DFT results

compound, case, theory, "shortest adsorbate–surface F–Cl distance (F of the adsorbate, Cl of the surface) [angstrom]", Bader net charge of the adsorbate [e]
β-Si3N4(0001) covered with Cl (6.0 nm⁻²) and NH (6.0 nm⁻²), "MoF6 adsorbed, 1.50 nm² supercell", r2SCAN+rVV10, 3.14, -0.03